First-principles data

| Compound | Space group | Method | Result | experimental value |
|---|---|---|---|---|
| K4ZnAs2 | R-3m | HSE | calculated E_g^dir 1.49 eV | - |
| hexagonal InGaO3 | P63/mmc | DD-RSH-CAM with spin-orbit coupling | calculated electronic band gap 4.6 eV | InGaO3 (β-Ga2O3 type, C2/m): band gap 3.3 eV (approximate) |
| Y6Pt2Al | Immm | r²SCAN | net spin moment 0.0 Bohr magnetons per atom | - |
| Co₄Mn₃Ge | I4/mmm | r²SCAN | D_calc 8.56 g/cm3; decomposition energy (negative if stable) 36 meV atom⁻¹; cohesive energy 4.24 eV/atom; D(E_F) 0.62 per eV per atom | - |